Computed values

tetragonal CuSrO2, -1.6% (001) biaxial strain | DFT-PBEsol | electronic DOS in a window of about ±0.2 eV centered on the Fermi energy 0.169 states/eV per atom | ⟨vF⟩ 7.006 10⁵ m/s | strain energy 8.344 meV per atom | average in-plane stress (σxx + σyy)/2 (tensile > 0) -6.361 GPa
CrHf4 (space group I4/m, tetragonal), at the lattice parameters of Ta4Cr | DFT-PBEsol | electronic DOS in a window of about ±0.2 eV centered on the Fermi energy 1.069 states/eV per atom
Rh4W (space group I4/mmm, tetragonal) | LAK | electronic DOS in a window of about ±0.2 eV centered on the Fermi energy 1.071 states/eV per atom
MAX-phase GaTi2N | MS-B86bl | electronic DOS in a window of about ±0.2 eV centered on the Fermi energy 0.394 states/eV per atom
Hf4C3N (space group Cmmm, orthorhombic) | HSE03+SOC | electronic DOS in a window of about ±0.2 eV centered on the Fermi energy 0.136 states/eV per atom
CrTaSiC3 (space group P3m1, trigonal) | SCAN+rVV10 | electronic DOS in a window of about ±0.2 eV centered on the Fermi energy 0.324 states/eV per atom | DOS spin polarization near EF -43.12 % | largest local spin magnetic moment μ_spin 2.318 μB
Ag2Rh5 (space group I4/mmm) | DFT-PBEsol | electronic DOS in a window of about ±0.2 eV centered on the Fermi energy 1.147 states/eV per atom
ordered PdAl0.5Ga0.5 (space group P4/mmm, tetragonal) | DFT (LDA) | electronic DOS in a window of about ±0.2 eV centered on the Fermi energy 0.330 states/eV per atom | ⟨vF⟩ 9.154 10⁵ m/s
Zr4N (space group Pm-3m, cubic) | DFT-PBEsol | electronic DOS in a window of about ±0.2 eV centered on the Fermi energy 0.828 states/eV per atom | GH 77.82 GPa | polycrystalline Young's modulus (Hill) 198.1 GPa | single-crystal elastic constant C11 228.2 GPa | single-crystal elastic constant C12 103.6 GPa | single-crystal elastic constant C44 90.29 GPa
AlPd3 (space group Pm-3m, cubic) | DFT-HSE06 | electronic DOS in a window of about ±0.2 eV centered on the Fermi energy 0.561 states/eV per atom | ⟨vF⟩ 4.612 10⁵ m/s
InN (space group P-6m2, hexagonal) | DFT-PBEsol | electronic DOS in a window of about ±0.2 eV centered on the Fermi energy 0.187 states/eV per atom | ⟨vF⟩ 3.903 10⁵ m/s
Hf2Mn3Fe (space group R-3m), -1% uniaxial strain along [0001] | DFT-PBEsol | electronic DOS in a window of about ±0.2 eV centered on the Fermi energy 0.941 states/eV per atom | DOS spin polarization near EF 14.88 % | largest local spin magnetic moment μ_spin 1.495 μB | strain energy 1.042 meV per atom | tension-positive uniaxial stress -2.429 GPa
Zn2NiCoZr2Sc2 (space group I4mm, tetragonal) | DFT-r2SCAN (remark: doubtful: the average over energy may be far from the value at the Fermi level itself, and can even change the other way) | electronic DOS in a window of about ±0.2 eV centered on the Fermi energy 0.752 states/eV per atom
Au3Pt (space group C2/m, monoclinic), +1.2% (001) biaxial strain | SG4 | electronic DOS in a window of about ±0.2 eV centered on the Fermi energy 0.400 states/eV per atom | ⟨vF⟩ 7.553 10⁵ m/s | strain energy 1.713 meV per atom | average in-plane stress (σxx + σyy)/2 (tensile > 0) 1.514 GPa
AgNiMg2 (space group P4/mmm, tetragonal) | AM05 | electronic DOS in a window of about ±0.2 eV centered on the Fermi energy 0.459 states/eV per atom | ⟨vF⟩ 6.413 10⁵ m/s
GaInCa2N2 (space group P4mm, tetragonal) | vdW-DF3-opt1 | electronic DOS in a window of about ±0.2 eV centered on the Fermi energy 0.140 states/eV per atom